Task: estimate the PBEsol result for ScTiMn4 (space group F-43m).
Answer: electronic density of states near the Fermi level (within about 0.4 eV) 1.219 states/eV per atom, spin polarization ratio near the Fermi energy 18.10 % and largest on-site spin moment 0.425 μ_B

Q: What does EV93 give for CoNiCuSi (space group F-43m)?
A: The electronic density of states near the Fermi level (within about 0.4 eV) is 0.608 states/eV per atom and the spin polarization ratio near the Fermi energy is -1.26 %.

Task: estimate the GAM result for Ba4Zn3Al (space group Pmm2).
Answer: electronic density of states near the Fermi level (within about 0.4 eV) 0.941 states/eV per atom

Task: estimate the vdW-DF-C09 result for AlInB4SbAs5 (space group Cm) (remark: doubtful).
Answer: electronic density of states near the Fermi level (within about 0.4 eV) 0.168 states/eV per atom

Q: What does HSE06 give for a neutral P vacancy in La3NPBi (space group P21/m) (24-atom cell)?
A: The electronic density of states near the Fermi level (within about 0.4 eV) is 0.289 states/eV per atom.

Task: estimate the HSE06 result for platinum replacing copper in Y2AuCuSi2 (space group P-6m2) (on 1 of 4 sublattice sites).
Answer: electronic density of states near the Fermi level (within about 0.4 eV) 0.222 states/eV per atom

Q: What does rMS-RPBEl give for a neutral Fe-on-Co antisite in FeCo2S4 (space group I41/amd) (28-atom cell)?
A: The electronic density of states near the Fermi level (within about 0.4 eV) is 0.765 states/eV per atom.

Task: estimate the r²SCAN result for niobium replacing aluminum in Heusler TiCo2Al (dopant: Nb, 25%).
Answer: electronic density of states near the Fermi level (within about 0.4 eV) 0.399 states/eV per atom, spin polarization ratio near the Fermi energy 87.07 %, total spin moment ms of the cell 5.98 μ_B and largest on-site spin moment 1.114 μ_B

Task: estimate the AM05 result for hafnium replacing niobium (4-fold site) in Ba2Nb5O9 (space group P4/mmm) (dopant: Hf, 10%).
Answer: electronic density of states near the Fermi level (within about 0.4 eV) 0.243 states/eV per atom

Task: estimate the r²SCAN result for bismuth replacing tin in Ta3Sn (space group Pm-3n) (dopant: Bi, 25%).
Answer: electronic density of states near the Fermi level (within about 0.4 eV) 0.848 states/eV per atom

Q: What does HISS give for the neutral copper interstitial in Hf4TaSe10 (space group C2/m) (supercell of 30 atoms) (remark: doubtful: the cells may differ in a second way, such as a distortion that only some of them made, so their differences needn't come from the stated change)?
A: The electronic density of states near the Fermi level (within about 0.4 eV) is 0.132 states/eV per atom.

Task: estimate the vdW-DF2 result for Pt5PdCu6 (space group P2/m).
Answer: electronic density of states near the Fermi level (within about 0.4 eV) 0.978 states/eV per atom

Task: estimate the r2SCAN-L result for Mo3Pt2Cu3 (space group P-4m2).
Answer: electronic density of states near the Fermi level (within about 0.4 eV) 0.644 states/eV per atom

Task: estimate the PBEsol result for BaOsBiO6 (space group P312).
Answer: electronic density of states near the Fermi level (within about 0.4 eV) 0.405 states/eV per atom, spin polarization ratio near the Fermi energy 37.29 % and largest on-site spin moment 0.513 μ_B

Q: What does r²SCAN give for a neutral Ti vacancy in Ti2VSi6 (space group C222) (36-atom cell)?
A: The electronic density of states near the Fermi level (within about 0.4 eV) is 0.371 states/eV per atom.

Task: estimate the r2SCAN+SOC result for lithium replacing gallium in Zr2GaC (space group R3m) (on 1 of 7 sublattice sites).
Answer: electronic density of states near the Fermi level (within about 0.4 eV) 0.443 states/eV per atom

Q: What does LAK give for Co2PdNi (space group P3m1) (remark: doubtful: the average over energy may be far from the value at the Fermi level itself, and can even change the other way)?
A: The electronic density of states near the Fermi level (within about 0.4 eV) is 0.826 states/eV per atom.

Q: What does HSE06 give for Hf3Ta3W2C8 (space group P2/m)?
A: The electronic density of states near the Fermi level (within about 0.4 eV) is 0.234 states/eV per atom and the mixing energy relative to Ta3WC4 and Hf3WC4 in the R-3m structure is -8.119 meV/atom.

Task: estimate the r2SCAN+SOC result for Sc4ZrNi2Bi (space group Fmmm).
Answer: electronic density of states near the Fermi level (within about 0.4 eV) 0.954 states/eV per atom

Task: estimate the vdW-DF result for La substituting for Ba in BaPt2Ga2 (space group I4/mmm) (1 in 5).
Answer: electronic density of states near the Fermi level (within about 0.4 eV) 0.558 states/eV per atom

Q: What does r²SCAN give for neutral zinc on the magnesium site in SrMg2Zn9 (space group C2/m) (supercell of 36 atoms)?
A: The electronic density of states near the Fermi level (within about 0.4 eV) is 0.275 states/eV per atom.

Task: estimate the OFR2 result for chlorine replacing selenium (site 2 of 3) in Pd3NiSe8 (space group C2/m) (on 1 of 24 sublattice sites).
Answer: electronic density of states near the Fermi level (within about 0.4 eV) 0.436 states/eV per atom

Task: estimate the optB86b-vdW result for Mn4N3 (space group I4/mmm).
Answer: electronic density of states near the Fermi level (within about 0.4 eV) 0.569 states/eV per atom, spin polarization ratio near the Fermi energy 33.87 % and largest on-site spin moment 3.120 μ_B

Q: What does HSE06 give for a neutral vacancy on the carbon sublattice (next to 3 Al and 3 Zr) in Al4HfZr2C6 (space group R-3m) (supercell of 52 atoms)?
A: The electronic density of states near the Fermi level (within about 0.4 eV) is 0.117 states/eV per atom.